Q: What does BEEF-vdW on rescaled rev-vdW-DF2 geometries give for Mo in place of one Si atom 2.7 Å below the Si-terminated hexagonal MoSi2(10-11) surface (remark: the same calculation in rev-vdW-DF2 missed its lab check on pure metals)?
A: The substitution energy of Mo for Si relative to bulk Mo and bulk Si is 1.75 eV and the impurity segregation energy, E(this site) − E(same site type 4.5 Å deep) is -0.54 eV.